First-principles data

Within r2SCAN+rVV10, amorphous HfO2 after F-for-OH substitution at 5.0 nm⁻², from an initial OH coverage of 6.7 nm⁻² (lateral cell area of 1.20 nm²) (remark: a rebuilt layer, which a real surface needn't reach; one patch of a glass that a learned potential made) is found to have a vacuum level shift relative to the unmodified surface, referenced to the electrostatic potential deep in the slab of 1.40 eV.